Relaxed structures from a DFT study of these cases:
- C on O's site with added H near the interface of amorphous SiO2 on amorphous InGaZnO4
- C on O's site near the interface of amorphous SiO2 on amorphous InGaZnO4

They can include metastable forms and reference structures, such as a clean host or a free molecule. Learned potentials proposed many of the starting structures, and made any amorphous part.

A periodic cell (CGa20HIn20O149Si35Zn20, charge +1), relaxed in r2SCAN:
246
Lattice="11 0 0 0 11 0 0 0 26.3236" pbc="T T T"
O 1.874 7.362 0.185
O 7.625 10.009 0.192
Si 9.279 10.162 0.169
O 9.812 0.635 0.285
O 6.839 1.911 0.392
O 4.738 3.684 0.473
Zn 8.908 2.225 0.6
Zn 0.442 5.868 0.633
Ga 6.298 0.209 0.728
In 5.245 5.732 0.713
O 2.346 10.553 0.69
O 2.242 2.66 0.766
O 9.546 6.334 0.995
O 6.439 7.4 1.146
Ga 1.698 8.853 1.248
O 9.75 9.393 1.585
C 0.014 9.228 2.114
In 1.899 1.141 2.165
O 8.96 3.348 2.171
Zn 2.786 4.046 2.17
O 0.908 4.858 2.296
In 8.128 7.039 2.319
O 5.949 10.83 2.474
O 4.212 5.431 2.584
H 10.93 8.368 2.794
O 2.759 8.503 2.754
Ga 10.589 3.637 2.93
Zn 4.653 9.405 2.891
O 0.51 10.333 2.976
O 5.891 2.881 3.134
O 0.319 1.991 3.242
O 3.361 10.959 3.318
Zn 7.753 2.547 3.425
O 3.006 2.588 3.485
Ga 5.481 4.567 3.721
O 7.002 5.676 3.814
Zn 3.555 6.964 3.768
O 7.876 8.511 3.799
Zn 7.336 10.308 3.878
In 4.932 1.253 4.009
Ga 2.061 9.878 4.111
O 8.412 0.89 4.192
Zn 0.485 5.926 4.188
O 4.992 8.161 4.37
In 10.466 0.615 4.647
O 10.229 4.39 4.625
In 9.824 7.921 4.691
O 2.284 6.093 4.888
Zn 6.708 7.437 5.104
Ga 2.429 2.183 5.211
O 6.023 10.893 5.245
O 1.585 0.52 5.32
O 4.706 4.635 5.404
In 8.29 4.916 5.482
O 10.401 9.713 5.546
O 7.157 3.164 5.556
O 2.445 8.987 5.633
O 4.138 1.881 5.901
O 8.448 6.903 5.995
Zn 4.952 9.336 6.018
O 0.096 6.901 6.221
O 9.981 1.796 6.335
O 1.762 3.553 6.285
Ga 3.068 4.98 6.264
In 7.799 1.253 6.37
Zn 10.761 3.586 6.496
Ga 1.778 7.524 6.558
Ga 5.532 3.531 6.732
O 6.118 7.969 7.03
In 1.909 10.46 7.24
O 9.345 4.735 7.375
O 2.939 6.385 7.424
Zn 9.96 9.754 7.444
O 8.098 10.465 7.368
O 6.024 1.839 7.603
Ga 9.905 6.59 7.628
O 4.115 10.142 7.562
Ga 4.401 0.965 7.676
O 6.516 4.91 7.657
O 3.906 3.899 7.864
Ga 7.458 8.842 7.951
O 2.618 1.264 8.123
O 1.51 8.592 8.182
O 9.157 8.138 8.342
Zn 10.216 1.558 8.399
Ga 2.285 3.025 8.43
Zn 5.62 6.593 8.43
O 0.188 10.908 8.386
O 8.374 2.199 8.468
Ga 7.868 4.021 8.648
O 0.432 3.202 8.72
O 0.289 6.109 8.858
Ga 6.703 1.484 9.431
In 2.224 6.927 9.418
O 4.277 7.616 9.507
O 6.775 9.158 9.638
O 4.921 0.716 9.665
Ga 10.697 4.609 9.721
Zn 4.731 4.08 9.836
In 4.676 9.6 9.781
O 6.515 3.312 9.934
O 8.867 4.871 9.976
Zn 0.824 9.617 9.972
O 3.022 3.013 10.213
O 6.257 6.154 10.438
O 3.449 5.523 10.586
O 2.757 10.121 10.728
O 7.576 0.722 10.855
In 8.308 9.69 10.941
O 10.263 10.388 10.854
In 3.056 1.121 11.011
O 1.33 7.99 11.088
Ga 7.878 5.846 11.262
Ga 4.734 6.721 11.336
O 9.719 2.519 11.444
O 0.492 4.933 11.357
Zn 2.318 4.241 11.556
O 8.937 7.286 11.69
Ga 10.544 0.913 11.886
In 7.689 2.642 11.855
O 1.228 1.647 12.013
O 4.716 8.515 12.028
O 5.655 2.498 12.361
In 0.094 6.891 12.359
O 7.551 4.628 12.607
Zn 10.533 3.819 12.664
In 2.653 8.921 12.731
O 7.553 9.493 12.869
O 3.553 1.087 13.072
O 4.538 5.725 13.075
O 9.882 0.048 13.441
O 2.155 6.858 13.39
Si 5.058 1.522 13.546
O 2.438 4.162 13.485
Ga 5.723 9.188 13.531
Zn 8.489 7.9 13.564
O 5.891 0.13 13.677
O 10.22 5.488 13.676
O 10.389 8.392 13.706
O 1.344 10.179 13.73
Zn 7.87 0.195 13.86
In 5.904 4.212 13.919
Si 3.092 5.627 13.907
In 1.884 2.039 14.054
O 8.186 2.106 14.066
O 10.828 2.667 14.182
Si 10.821 9.887 14.151
O 6.601 7.713 14.362
O 4.049 9.178 14.512
O 5.016 2.528 14.785
Si 9.44 2.552 15.03
Si 9.746 5.468 15.223
O 8.627 6.657 15.406
O 3.428 5.652 15.489
O 9.092 4.038 15.588
O 6.344 5.28 15.554
Si 6.973 6.721 15.609
O 10.418 10.037 15.726
O 2.037 2.006 16.043
Si 4.043 9.656 16.081
O 0.02 5.749 16.164
O 9.706 1.549 16.267
O 5.409 10.503 16.262
O 7.925 10.723 16.416
O 2.755 10.521 16.492
Si 9.527 10.993 16.67
Si 3.606 5.116 17.018
O 6.631 7.43 17.015
O 4.397 3.731 17.058
O 4.178 8.436 17.12
Si 6.535 0.142 17.199
Si 2.472 0.98 17.18
O 6.328 1.743 17.274
O 2.104 4.963 17.624
Si 0.586 5.515 17.648
Si 5.01 2.5 17.875
Si 5.259 7.502 17.877
O 3.823 1.402 17.998
O 4.477 6.098 17.979
O 9.93 10.718 18.201
O 1.313 0.838 18.307
O 0.569 6.969 18.375
O 10.621 4.486 18.452
O 6.517 10.541 18.704
Si 10.937 0.625 19.104
O 10.105 2 19.332
O 5.523 3.046 19.324
O 5.774 8.086 19.313
O 2.643 8.129 19.624
Si 10.423 3.522 19.732
Si 1.235 7.332 19.788
Si 5.955 9.609 19.894
O 3.287 3.913 20.296
O 4.44 9.972 20.373
O 0.245 10.913 20.523
O 0.792 3.431 20.574
Si 4.87 3.813 20.567
O 1.534 5.953 20.569
O 9.26 4.125 20.71
O 5.387 5.346 20.749
O 0.26 8.28 20.672
Si 3.414 8.831 20.873
Si 1.941 4.455 20.974
O 6.879 9.781 21.213
Si 0.678 9.657 21.434
O 4.159 7.639 21.711
O 2.274 9.581 21.75
O 5.162 2.994 21.936
Si 5.16 6.391 21.96
Si 8.966 3.971 22.288
O 6.627 6.959 22.303
O 7.735 2.967 22.529
O 2.131 4.467 22.574
Si 6.889 10.329 22.759
O 6.226 0.804 22.853
Si 6.274 2.405 22.942
O 9.047 7.994 22.943
O 10.968 9.762 22.879
O 10.322 3.507 23.035
O 8.608 5.389 23.042
O 4.556 5.502 23.21
Si 7.934 6.866 23.204
O 8.454 10.53 23.21
Si 9.562 9.413 23.557
Si 3.059 5.094 23.706
O 6.172 9.312 23.764
O 2.438 6.54 24.166
O 5.922 2.88 24.459
Si 10.689 3.564 24.611
O 7.586 6.913 24.802
O 0.872 2.498 24.873
O 3.044 3.946 24.866
O 2.932 9.224 24.911
O 3.131 1.125 25.097
O 10.995 5.072 25.207
O 9.775 9.322 25.185
Si 2.931 7.609 25.254
O 9.264 3.288 25.369
Si 2.381 2.568 25.462
In 6.291 8.457 25.594
In 8.772 5.366 25.672
O 4.443 7.235 25.745
Si 3.343 10.62 25.702
Si 6.08 3.216 26.031
O 4.896 10.38 26.167
O 6.959 4.579 26.306

A periodic cell (CGa20HIn20O149Si35Zn20, charge +2, net moment 1 μB), relaxed in r2SCAN:
246
Lattice="11 0 0 0 11 0 0 0 26.3236" pbc="T T T"
O 4.731 10.284 0.017
O 7.468 9.835 0.066
Si 9.108 9.889 0.165
O 6.817 1.793 0.333
O 1.693 7.454 0.346
O 4.672 3.517 0.472
Zn 8.914 1.992 0.598
In 5.085 5.607 0.616
Ga 6.251 0.109 0.695
O 9.63 0.265 0.713
Zn 0.383 5.905 0.651
O 2.132 2.68 0.843
O 2.126 10.514 0.756
O 6.2 7.34 1.14
O 9.382 5.945 1.178
O 9.426 8.693 1.35
Ga 1.409 8.978 1.634
C 10.574 8.338 1.951
O 9.004 3.156 2.146
Zn 2.753 4.019 2.216
In 7.888 6.922 2.204
In 1.97 1.131 2.261
O 0.919 4.929 2.369
H 10.488 7.323 2.373
O 6.134 10.749 2.47
O 4.239 5.353 2.572
O 2.798 8.505 2.809
Zn 4.744 9.36 2.772
Ga 10.578 3.659 2.869
O 6.023 2.822 3.117
O 0.891 10.444 3.133
O 3.605 10.966 3.289
O 0.46 2.135 3.354
Zn 7.872 2.411 3.481
O 3.151 2.595 3.517
Ga 5.53 4.49 3.672
Zn 3.704 6.972 3.667
O 8.043 8.421 3.702
O 7.037 5.64 3.803
Zn 7.441 10.251 3.872
In 5.097 1.21 4.035
Ga 2.318 9.963 4.194
O 8.597 0.766 4.26
O 5.155 8.147 4.291
Zn 0.804 5.562 4.426
In 10.705 0.641 4.641
O 10.224 4.462 4.555
In 9.872 8.21 4.737
O 2.521 6.14 4.922
Zn 6.795 7.403 5.082
Ga 2.614 2.252 5.258
O 6.159 10.828 5.269
O 1.833 0.586 5.439
O 4.86 4.617 5.394
O 7.295 3.063 5.521
In 8.306 4.88 5.5
O 2.773 9.034 5.669
O 10.678 9.793 5.676
O 8.626 6.903 5.84
O 4.345 1.945 5.941
O 0.243 6.967 5.902
Zn 5.008 9.312 6.01
O 1.878 3.667 6.221
Ga 3.283 5.012 6.326
In 7.99 1.205 6.401
O 10.158 1.776 6.363
Ga 1.961 7.555 6.445
Zn 10.882 3.554 6.514
Ga 5.655 3.447 6.691
O 6.258 7.947 6.999
O 9.491 4.75 7.296
In 2.066 10.485 7.297
O 3.119 6.468 7.411
Ga 10.063 6.588 7.433
O 8.298 10.425 7.383
O 6.68 4.876 7.541
O 6.191 1.791 7.633
Zn 10.169 9.746 7.591
O 4.261 10.154 7.628
Ga 4.543 0.97 7.737
O 4.033 3.938 7.876
Ga 7.59 8.832 7.948
O 1.51 8.579 8.027
O 2.764 1.325 8.144
O 9.291 8.071 8.22
Zn 5.669 6.629 8.402
Zn 10.364 1.584 8.457
O 8.525 2.22 8.479
Ga 2.422 3.075 8.489
O 0.37 10.951 8.494
Ga 7.968 4.024 8.635
O 0.447 6.097 8.645
O 0.562 3.248 8.717
In 2.287 7.022 9.361
Ga 6.821 1.505 9.456
O 4.347 7.688 9.503
Ga 10.783 4.702 9.636
O 6.903 9.146 9.632
O 5.022 0.753 9.718
In 4.805 9.644 9.844
O 6.628 3.341 9.918
Zn 4.853 4.148 9.896
O 8.952 4.975 9.894
Zn 0.908 9.743 10.088
O 3.146 3.072 10.253
O 6.255 6.114 10.381
O 3.467 5.596 10.549
O 2.836 10.168 10.755
O 7.649 0.738 10.889
O 10.29 10.457 10.872
In 3.134 1.174 11.037
O 1.357 8.045 11.029
In 8.366 9.703 11.016
Ga 7.915 5.883 11.203
O 0.524 5.031 11.293
Ga 4.758 6.768 11.315
O 9.754 2.59 11.423
Zn 2.349 4.322 11.53
O 8.931 7.351 11.659
Ga 10.57 0.989 11.9
In 7.732 2.666 11.89
O 1.272 1.697 11.986
O 4.784 8.561 12.02
O 5.678 2.539 12.336
In 0.13 6.962 12.337
Zn 10.567 3.904 12.62
O 7.582 4.685 12.564
In 2.705 8.98 12.748
O 7.594 9.527 12.931
O 4.556 5.768 13.049
O 3.581 1.137 13.096
O 9.903 0.111 13.44
O 2.186 6.92 13.356
Si 5.094 1.574 13.545
O 2.438 4.225 13.455
O 10.245 5.557 13.649
Zn 8.505 7.901 13.58
Ga 5.757 9.231 13.556
O 5.918 0.177 13.669
O 10.403 8.445 13.666
O 1.356 10.22 13.714
Zn 7.89 0.226 13.933
In 5.937 4.272 13.899
Si 3.108 5.678 13.888
In 1.902 2.104 14.042
O 8.204 2.15 14.047
O 10.844 2.727 14.134
Si 10.832 9.935 14.137
O 6.59 7.729 14.363
O 4.064 9.23 14.503
O 5.074 2.588 14.774
Si 9.468 2.6 14.999
Si 9.763 5.516 15.199
O 8.636 6.701 15.383
O 9.107 4.084 15.549
O 3.428 5.69 15.47
O 6.369 5.302 15.554
Si 6.977 6.752 15.614
O 10.398 10.06 15.707
O 2.036 2.047 16.027
Si 4.037 9.7 16.081
O 9.732 1.586 16.226
O 0.023 5.779 16.155
O 5.401 10.551 16.26
O 7.911 10.795 16.392
O 2.744 10.56 16.485
Si 9.522 0.037 16.648
O 4.381 3.754 17.031
Si 3.588 5.137 17
O 6.623 7.455 17.017
O 4.171 8.464 17.098
Si 6.522 0.181 17.213
Si 2.453 1.02 17.174
O 6.309 1.778 17.319
O 2.087 4.97 17.605
Si 0.574 5.536 17.647
Si 4.981 2.542 17.889
Si 5.238 7.521 17.866
O 3.796 1.441 18.003
O 4.454 6.12 17.96
O 9.905 10.762 18.18
O 1.278 0.887 18.284
O 0.571 6.99 18.364
O 10.591 4.529 18.464
O 6.504 10.541 18.703
Si 10.905 0.674 19.086
O 10.061 2.044 19.31
O 5.458 3.122 19.335
O 5.73 8.093 19.308
O 2.621 8.139 19.64
Si 10.373 3.559 19.738
Si 1.207 7.354 19.789
Si 5.911 9.612 19.886
O 3.212 3.931 20.358
O 4.4 9.997 20.361
O 0.204 10.961 20.503
O 0.727 3.455 20.6
Si 4.8 3.853 20.596
O 1.476 5.982 20.596
O 0.214 8.318 20.632
O 9.214 4.143 20.741
O 5.288 5.391 20.812
Si 3.368 8.871 20.887
Si 1.865 4.483 21.022
O 6.82 9.732 21.22
Si 0.62 9.692 21.402
O 2.211 9.626 21.739
O 4.106 7.697 21.757
O 5.119 3.017 21.945
Si 5.052 6.418 22.034
Si 8.915 3.929 22.311
O 6.529 6.92 22.439
O 7.697 2.906 22.522
O 2.003 4.496 22.63
O 6.141 0.777 22.802
O 10.86 9.768 22.825
Si 6.773 10.289 22.759
Si 6.22 2.372 22.918
O 8.977 7.925 22.949
O 10.265 3.463 23.074
O 8.524 5.316 23.129
O 8.33 10.458 23.247
O 4.391 5.557 23.277
Si 7.873 6.807 23.279
Si 9.479 9.367 23.517
Si 2.904 5.125 23.782
O 5.984 9.323 23.765
O 2.224 6.523 24.308
O 5.871 2.826 24.442
Si 10.628 3.47 24.65
O 0.832 2.435 24.918
O 2.939 3.958 24.935
O 7.557 6.879 24.891
O 2.805 9.206 24.971
O 9.744 9.281 25.137
O 3.075 1.096 25.241
O 10.867 4.984 25.289
O 9.221 3.101 25.404
Si 2.713 7.616 25.392
Si 2.329 2.554 25.544
In 6.073 8.361 25.535
In 8.687 5.205 25.694
O 4.25 7.171 25.784
Si 3.187 10.563 25.82
Si 6.025 3.096 26.021
O 6.852 4.496 26.306

A periodic cell (CGa20HIn20O149Si35Zn20, net moment 1 μB), relaxed in r2SCAN:
246
Lattice="11 0 0 0 11 0 0 0 26.3236" pbc="T T T"
O 4.738 10.283 0.013
O 7.476 9.8 0.1
O 6.84 1.761 0.308
O 1.657 7.472 0.339
Si 9.125 9.806 0.254
O 4.662 3.449 0.46
Zn 8.944 1.94 0.603
In 5.083 5.568 0.624
Zn 0.372 5.904 0.619
Ga 6.264 0.087 0.712
O 9.653 0.216 0.723
O 2.126 10.505 0.787
O 2.103 2.707 0.853
O 6.217 7.292 1.112
O 9.367 5.892 1.167
O 9.406 8.655 1.433
Ga 1.342 8.983 1.709
H 10.656 7.179 2.036
O 9.028 3.15 2.114
In 7.935 7.002 2.196
C 10.578 8.25 2.202
In 1.982 1.157 2.277
Zn 2.717 4.06 2.261
O 0.909 4.96 2.357
O 6.115 10.792 2.489
O 4.226 5.369 2.571
O 2.786 8.538 2.841
Zn 4.744 9.392 2.826
Ga 10.581 3.688 2.867
O 6.018 2.874 3.119
O 0.904 10.514 3.147
O 3.609 0.001 3.335
O 0.477 2.181 3.379
Zn 7.863 2.473 3.457
O 3.153 2.627 3.533
Ga 5.538 4.547 3.685
Zn 3.696 6.995 3.676
O 7.932 8.474 3.72
O 7.038 5.688 3.804
Zn 7.457 10.299 3.876
In 5.105 1.26 4.053
O 8.582 0.84 4.237
Ga 2.312 9.988 4.209
O 5.116 8.181 4.339
Zn 0.762 5.682 4.387
In 9.991 8.234 4.44
In 10.686 0.673 4.635
O 10.243 4.481 4.565
O 2.519 6.123 4.908
Zn 6.839 7.469 5.075
Ga 2.593 2.273 5.261
O 6.187 10.894 5.298
O 4.851 4.636 5.405
O 1.803 0.618 5.468
O 7.287 3.131 5.548
In 8.319 4.953 5.463
O 10.532 9.821 5.615
O 2.727 9.076 5.707
O 8.724 6.971 5.78
O 0.279 7.031 5.91
O 4.316 1.957 5.962
Zn 5.029 9.346 6.011
O 1.884 3.653 6.307
Ga 3.267 5.035 6.314
In 7.956 1.233 6.368
O 10.128 1.819 6.355
Zn 10.851 3.606 6.465
Ga 1.953 7.591 6.487
Ga 5.664 3.501 6.705
O 6.277 7.975 6.992
O 9.47 4.803 7.305
In 2.06 10.526 7.309
O 3.109 6.482 7.416
Ga 10.036 6.679 7.353
Zn 10.099 9.816 7.498
O 8.225 10.543 7.53
O 6.183 1.846 7.637
O 6.652 4.935 7.596
O 4.276 10.183 7.623
Ga 4.548 1.004 7.733
O 4.041 3.964 7.891
Ga 7.584 8.872 7.944
O 1.563 8.628 8.112
O 2.773 1.327 8.226
O 9.285 8.137 8.233
Zn 10.359 1.627 8.416
Ga 2.404 3.103 8.448
Zn 5.687 6.636 8.389
O 8.523 2.264 8.492
O 0.329 10.973 8.456
Ga 7.977 4.065 8.623
O 0.417 6.171 8.637
O 0.55 3.277 8.732
Ga 6.866 1.508 9.43
In 2.297 7.005 9.371
O 4.364 7.677 9.502
Ga 10.777 4.757 9.597
O 6.883 9.103 9.644
O 5.058 0.757 9.72
In 4.8 9.649 9.801
O 6.638 3.346 9.933
Zn 4.854 4.149 9.858
O 8.952 4.963 9.932
Zn 0.904 9.685 9.985
O 3.139 3.091 10.241
O 6.27 6.12 10.417
O 3.47 5.605 10.572
O 2.839 10.161 10.732
O 7.678 0.739 10.891
In 8.384 9.685 10.946
O 10.325 10.398 10.877
In 3.132 1.174 10.967
O 1.373 8.041 11.055
Ga 7.923 5.887 11.218
O 0.523 5.036 11.278
Ga 4.768 6.773 11.311
O 9.771 2.566 11.437
Zn 2.345 4.317 11.518
O 8.959 7.341 11.671
In 7.747 2.706 11.838
Ga 10.586 0.955 11.856
O 1.279 1.674 11.976
O 4.772 8.552 12.032
In 0.132 6.95 12.333
O 5.713 2.543 12.359
Zn 10.603 3.88 12.604
O 7.6 4.695 12.593
In 2.693 8.979 12.707
O 7.583 9.517 12.868
O 3.596 1.133 13.049
O 4.558 5.761 13.069
O 9.924 0.103 13.426
O 2.182 6.913 13.375
Si 5.096 1.566 13.535
O 2.435 4.213 13.453
Ga 5.756 9.23 13.537
Zn 8.512 7.922 13.563
O 5.923 0.17 13.679
O 10.268 5.531 13.654
O 10.411 8.434 13.683
O 1.372 10.211 13.741
Zn 7.905 0.251 13.751
In 5.934 4.254 13.885
Si 3.104 5.667 13.886
In 1.914 2.069 14.015
O 8.215 2.145 14.03
O 10.863 2.719 14.149
Si 10.841 9.927 14.137
O 6.62 7.758 14.381
O 4.069 9.232 14.502
O 5.047 2.572 14.773
Si 9.475 2.579 14.989
Si 9.769 5.49 15.192
O 8.646 6.676 15.386
O 6.358 5.305 15.538
O 3.412 5.675 15.477
O 9.111 4.061 15.553
Si 6.99 6.744 15.606
O 10.394 10.054 15.706
O 2.041 2.002 16.011
Si 4.046 9.681 16.077
O 9.717 1.568 16.227
O 0.022 5.756 16.164
O 5.399 10.539 16.288
O 2.749 10.523 16.513
O 7.915 10.754 16.471
Si 9.518 0.02 16.655
O 4.378 3.74 17.03
Si 3.586 5.124 16.999
O 6.639 7.424 17.027
O 4.181 8.431 17.081
Si 6.523 0.166 17.238
Si 2.462 0.995 17.17
O 6.316 1.768 17.326
O 2.089 4.96 17.62
Si 0.572 5.516 17.651
Si 4.983 2.53 17.884
Si 5.247 7.499 17.858
O 3.802 1.427 18
O 4.459 6.1 17.964
O 9.942 10.736 18.18
O 1.303 0.877 18.303
O 0.557 6.972 18.371
O 10.597 4.504 18.471
O 6.477 10.549 18.74
Si 10.927 0.648 19.094
O 10.079 2.015 19.315
O 5.452 3.115 19.33
O 5.725 8.08 19.302
O 2.606 8.128 19.645
Si 10.378 3.533 19.744
Si 1.194 7.34 19.795
Si 5.904 9.589 19.904
O 3.207 3.924 20.362
O 4.392 9.969 20.386
O 0.215 10.937 20.517
O 0.729 3.442 20.612
Si 4.795 3.833 20.6
O 1.467 5.967 20.597
O 0.201 8.299 20.642
O 9.203 4.101 20.728
O 5.294 5.364 20.823
Si 3.358 8.842 20.901
Si 1.863 4.473 21.036
O 6.824 9.678 21.228
Si 0.608 9.666 21.429
O 4.098 7.661 21.75
O 2.201 9.59 21.758
O 5.104 2.974 21.931
Si 5.057 6.394 22.046
Si 8.901 3.899 22.304
O 6.532 6.907 22.43
O 7.678 2.879 22.507
O 2.004 4.5 22.639
O 6.142 0.732 22.756
O 10.85 9.742 22.848
Si 6.78 10.246 22.769
Si 6.207 2.325 22.907
O 8.977 7.905 22.955
O 10.249 3.423 23.059
O 8.517 5.296 23.081
O 4.39 5.537 23.281
Si 7.874 6.782 23.283
O 8.334 10.431 23.256
Si 9.475 9.335 23.564
Si 2.896 5.136 23.802
O 5.993 9.288 23.777
O 2.222 6.541 24.299
O 5.838 2.747 24.424
Si 10.627 3.452 24.639
O 0.85 2.434 24.894
O 2.934 3.969 24.947
O 7.555 6.841 24.881
O 2.805 9.214 24.98
O 10.859 4.971 25.246
O 9.729 9.234 25.174
O 3.071 1.097 25.269
O 9.233 3.062 25.399
Si 2.699 7.625 25.412
Si 2.331 2.559 25.566
In 6.07 8.336 25.566
In 8.672 5.163 25.723
O 4.23 7.154 25.79
Si 3.182 10.558 25.855
Si 6.01 3.042 26.003
O 6.817 4.455 26.228

A periodic cell (CGa20HIn20O149Si35Zn20, charge +4, net moment 1 μB), relaxed in r2SCAN:
246
Lattice="11 0 0 0 11 0 0 0 26.3236" pbc="T T T"
Si 9.117 10.086 0.025
O 6.825 4.67 0.074
O 6.606 1.981 0.308
Zn 0.784 5.606 0.27
O 1.504 7.556 0.399
Ga 6.145 0.243 0.531
O 9.593 0.507 0.506
O 2.436 2.241 0.541
O 4.553 3.904 0.479
Zn 8.782 2.173 0.55
O 1.913 10.329 0.56
In 5.268 5.888 0.941
O 9.743 8.98 1.129
O 9.24 5.926 1.165
O 6.295 7.764 1.285
Ga 0.679 9.037 1.391
O 1.162 4.449 1.728
H 9.031 5.07 1.654
Zn 3.038 3.747 1.838
In 8.269 7.573 1.932
O 9.102 3.399 2.02
In 2.006 0.916 2.059
O 6.217 10.849 2.317
Zn 5.208 9.192 2.628
Ga 10.822 3.603 2.71
O 4.359 5.455 2.757
O 6.065 2.87 3.041
C 0.445 7.531 2.955
O 0.919 10.182 2.976
O 0.519 1.95 3.125
O 1.266 6.705 3.065
O 3.702 10.557 3.092
O 3.221 2.306 3.314
Zn 7.965 2.552 3.365
Zn 7.638 10.328 3.642
Ga 5.696 4.524 3.745
O 8.246 8.508 3.739
In 5.123 1.155 3.807
O 8.72 0.837 3.944
O 7.199 5.599 3.902
Zn 3.799 6.887 4.068
O 5.313 8.109 4.22
Ga 2.351 10 4.212
O 10.325 4.498 4.272
In 10.726 0.556 4.473
In 10.084 7.992 4.804
Zn 6.983 7.282 4.993
O 2.681 8.441 4.971
Ga 2.689 2.196 5.133
O 2.604 5.871 5.147
O 6.374 10.901 5.062
Zn 0.87 4.99 5.197
O 1.888 0.468 5.317
O 7.475 2.959 5.371
O 4.985 4.524 5.455
In 8.55 4.772 5.502
O 10.691 9.752 5.643
O 4.415 1.859 5.769
Zn 5.276 9.428 5.763
O 8.73 6.838 5.911
O 0.334 6.769 6.099
In 8.068 1.063 6.202
O 10.147 1.565 6.166
O 1.97 3.541 6.155
Ga 2.064 7.433 6.399
Ga 3.446 4.838 6.476
Ga 5.922 3.342 6.568
O 6.322 8.046 6.889
O 4.072 10.157 7.05
In 1.928 10.58 7.344
Zn 10.61 2.835 7.414
O 6.932 4.652 7.42
O 9.68 4.683 7.362
Ga 4.557 0.867 7.502
O 6.276 1.675 7.473
O 3.306 6.447 7.503
Ga 10.084 6.572 7.529
Zn 10.117 9.852 7.538
O 8.217 10.451 7.503
O 1.686 8.585 7.836
O 4.127 3.853 7.968
Zn 4.996 7.265 7.979
Ga 7.615 8.781 8.016
O 2.824 1.324 8.077
O 9.334 8.112 8.255
O 8.805 2.229 8.422
Ga 8.098 3.955 8.64
Ga 2.562 3.016 8.669
O 0.3 10.908 8.668
O 0.43 6.251 8.836
O 0.754 3.338 8.909
Ga 6.78 1.39 9.274
In 2.21 7.197 9.444
O 5.073 0.579 9.462
O 4.256 7.882 9.616
Zn 9.75 1.07 9.675
Ga 10.852 4.772 9.71
O 6.94 8.975 9.732
Zn 5.045 4.276 9.788
O 6.727 3.181 9.879
O 8.986 4.935 9.961
In 4.966 9.672 10.241
Zn 0.971 9.959 10.309
O 3.35 3.117 10.39
O 6.117 5.908 10.518
O 7.831 0.616 10.557
O 3.291 5.763 10.62
O 2.946 10.287 10.998
O 1.309 8.209 11.144
In 8.451 9.53 11.081
O 10.294 10.648 11.055
Ga 7.851 5.813 11.2
In 3.37 1.28 11.293
O 9.705 2.424 11.45
O 0.501 5.02 11.417
Ga 4.695 6.739 11.371
Zn 2.359 4.352 11.568
O 8.855 7.305 11.691
In 7.609 2.471 11.833
O 1.382 1.753 12.107
O 5.566 1.895 12.084
O 4.824 8.529 12.144
Ga 10.683 1.071 12.346
In 0.188 6.946 12.429
O 7.572 4.509 12.528
Zn 10.346 3.933 12.58
In 2.708 9.04 12.891
O 7.57 9.511 12.946
O 4.58 5.786 13.125
O 3.563 1.041 13.417
O 2.203 6.948 13.412
O 2.46 4.272 13.519
O 9.859 0.012 13.646
Si 5.135 1.441 13.607
Zn 8.484 7.856 13.62
O 10.119 5.563 13.653
Ga 5.766 9.168 13.708
O 10.363 8.371 13.763
O 5.934 0.069 13.945
O 1.291 10.173 13.858
O 8.159 2.079 14.003
O 10.757 2.614 14.006
In 6.069 4.435 13.997
Si 3.132 5.715 13.962
Zn 7.886 0.125 14.126
In 1.948 2.252 14.142
Si 10.797 9.833 14.32
O 6.67 7.712 14.488
O 5.293 2.68 14.59
O 4.051 9.175 14.625
Si 9.412 2.537 14.963
Si 9.761 5.479 15.239
O 9.104 4.027 15.52
O 3.453 5.757 15.536
O 8.682 6.669 15.569
O 6.397 5.343 15.727
Si 7.04 6.782 15.794
O 10.332 9.939 15.881
O 1.995 2.124 16.106
O 0.108 5.687 16.078
O 9.723 1.53 16.18
Si 3.978 9.706 16.191
O 5.314 10.583 16.389
O 7.848 10.824 16.424
O 2.681 10.587 16.544
Si 9.467 0.021 16.722
O 4.359 3.756 17
Si 3.607 5.169 17.055
O 6.627 7.539 17.143
Si 2.394 1.056 17.225
O 4.131 8.47 17.204
Si 6.47 0.221 17.282
O 6.25 1.818 17.385
Si 0.598 5.597 17.614
O 2.106 5.021 17.66
Si 4.913 2.579 17.944
O 4.501 6.113 18.028
Si 5.222 7.552 17.972
O 3.729 1.478 18.062
O 0.576 7.101 18.218
O 1.183 0.944 18.285
O 9.79 10.867 18.276
O 10.556 4.67 18.443
O 6.494 10.578 18.759
Si 10.815 0.825 19.109
O 9.988 2.209 19.267
O 5.317 3.203 19.389
O 5.692 8.138 19.416
O 2.58 8.203 19.6
Si 10.292 3.717 19.72
Si 1.117 7.506 19.676
Si 5.85 9.682 19.937
O 3.086 4.169 20.398
O 0.123 8.548 20.415
O 4.327 10.061 20.363
O 0.145 0.194 20.548
O 0.614 3.62 20.632
Si 4.66 3.963 20.633
O 1.258 6.156 20.556
O 9.092 4.312 20.671
O 5.252 5.46 20.878
Si 3.284 8.935 20.867
Si 1.716 4.697 21.038
Si 0.548 9.839 21.31
O 6.729 9.892 21.269
O 2.122 9.707 21.685
O 3.968 7.751 21.774
O 4.883 3.103 21.991
Si 4.937 6.499 22.069
Si 8.766 4.068 22.226
O 7.483 3.132 22.422
O 6.382 7.052 22.514
O 1.839 4.787 22.652
O 10.776 9.85 22.715
Si 6.687 10.48 22.784
O 6.041 0.959 22.921
Si 6.061 2.56 22.941
O 8.833 8.091 22.861
O 10.089 3.48 22.958
O 8.444 5.463 23.108
O 8.257 10.655 23.201
O 4.289 5.641 23.33
Si 7.775 6.964 23.256
Si 9.386 9.528 23.4
Si 2.896 4.976 23.828
O 5.906 9.489 23.774
O 5.785 3.123 24.452
Si 10.461 3.453 24.525
O 2.965 3.548 24.605
O 2.776 0.77 24.796
O 0.639 2.418 24.881
O 2.291 6.118 24.876
O 7.52 7.035 24.899
O 2.785 8.988 24.854
O 9.698 9.45 24.991
O 10.716 4.993 25.112
Si 2.216 2.252 25.257
O 9.024 3.176 25.267
In 8.602 5.28 25.505
In 5.999 8.52 25.51
Si 2.701 7.534 25.583
Si 3.027 10.406 25.643
Si 5.887 3.345 26.039
O 4.249 7.304 26.086
O 7.453 9.994 26.309
O 4.586 10.36 26.259
